Computed values

a parallel bilayer of MgCl2 on HfS2 in AbC AbC stacking, sites lettered from the bottom, anions in capitals, strained to a common lattice
functional: rev-vdW-DF2
remark: not checked against measurements
interlayer distance between facing atomic planes: 3.048 Å
electrostatic potential offset between vacuum plateaus (top minus bottom): 101.3 mV
interlayer C-mode frequency (rigid-layer approximation): 19.0 cm-1
interlayer breathing mode frequency in the rigid-layer approximation: 38.8 cm-1

bilayer of GaSe-type Ga2SSe (S-Ga-Ga-Se from the bottom) on PtSe2 in AbC AccA stacking, sites lettered from the bottom, anions in capitals, strained to a common lattice
functional: LDA
remark: not checked against measurements
interlayer distance between facing atomic planes: 2.883 Å
electrostatic potential offset between vacuum plateaus (top minus bottom): 406.7 mV
interlayer C-mode frequency (rigid-layer approximation): 17.4 cm-1
interlayer breathing mode frequency in the rigid-layer approximation: 25.9 cm-1

a bilayer of GaSe-type Ga2SSe (S-Ga-Ga-Se from the bottom) in AbbA BaaB stacking, sites lettered from the bottom, anions in capitals
functional: LDA
remark: not checked against measurements
interlayer distance between facing atomic planes: 3.101 Å
electrostatic potential offset between vacuum plateaus (top minus bottom): 411.3 mV
interlayer C-mode frequency (rigid-layer approximation): 14.2 cm-1
interlayer breathing mode frequency in the rigid-layer approximation: 27.9 cm-1

HfSSe(Se-Hf-S)/HfS2 in AbC AbC stacking, HfSSe on top and its atoms listed from the bottom, sites lettered from the bottom, anions in capitals, strained to a common lattice
functional: rev-vdW-DF2
remark: not checked against measurements; sensitive to the choice of valence shells
interlayer distance between facing atomic planes: 2.986 Å

AbbA BccB bilayer of GaSe-type In2SeTe with an Te/Te interface, atomic planes Se-In-In-Te-Te-In-In-Se from the bottom, sites lettered from the bottom, anions in capitals
functional: r2SCAN+rVV10
remark: not checked against measurements
interlayer distance between facing atomic planes: 3.429 Å
electrostatic potential offset between vacuum plateaus (top minus bottom): -27.7 mV
interlayer C-mode frequency (rigid-layer approximation): 11.5 cm-1
interlayer breathing mode frequency in the rigid-layer approximation: 20.6 cm-1
atom-averaged electrostatic potential of the upper layer minus that of the lower layer: -27.9 mV
electron transfer from the bottom layer to the top layer: 0.83 ×10¹² cm⁻²

a bilayer of GaSe-type GaInS2 (S-Ga-In-S from the bottom) on PtSe2 in AbC AbbA stacking, sites lettered from the bottom, anions in capitals, strained to a common lattice
functional: LDA
remark: not checked against measurements
interlayer distance between facing atomic planes: 2.685 Å
electrostatic potential offset between vacuum plateaus (top minus bottom): -211.6 mV
interlayer C-mode frequency (rigid-layer approximation): 23.2 cm-1
interlayer breathing mode frequency in the rigid-layer approximation: 25.0 cm-1

bilayer of GaSe-type GaInTe2 (Te-In-Ga-Te from the bottom) on GaSe-type GaInTe2 (Te-Ga-In-Te from the bottom) in AbbA BaaB stacking, sites lettered from the bottom, anions in capitals
functional: LDA
remark: not checked against measurements
interlayer distance between facing atomic planes: 3.197 Å
interlayer C-mode frequency (rigid-layer approximation): 12.6 cm-1
interlayer breathing mode frequency in the rigid-layer approximation: 23.2 cm-1

bilayer of SnSSe (Se-Sn-S from the bottom) on SnSSe (S-Sn-Se from the bottom) in AbC AbC stacking, sites lettered from the bottom, anions in capitals
functional: r2SCAN+rVV10
remark: not checked against measurements
interlayer distance between facing atomic planes: 3.189 Å
interlayer C-mode frequency (rigid-layer approximation): 16.4 cm-1
interlayer breathing mode frequency in the rigid-layer approximation: 28.2 cm-1